[r2SCAN+rVV10] FeBr3 (iron tribromide) (R-3, No. 148), under 0.5 GPa pressure: magnetic moment per atom = 0.0 μB/atom
[r²SCAN] LiBa2Fe2N3 (C2/c, No. 15): maximum atom-resolved spin moment = 2.757 μB